r2SCAN+rVV10 predicts that a free-standing (111) film of 10 cation layers cut from polar orthorhombic (Pca21) ZrO2 (polar axis c, bare) (remark: not checked against measurements; includes the effect of the field from its faces' net charge; it may have no barrier to the lower form; only metastable) has an energy above the lowest structure found for this film of 3 meV per cation.

r2SCAN+rVV10 predicts that a freestanding GaN thin film with (0001) orientation and 2 cation layers derived from the wurtzite structure (P63mc) (2×2 supercell, 3 OH⁻ adsorbed on the positive surface and as many H⁺ on the negative surface per 35 Å² cell) (remark: not checked against measurements; it may have no barrier to the lower form; only metastable) has an energy above the lowest structure found for this film of 36 meV per cation.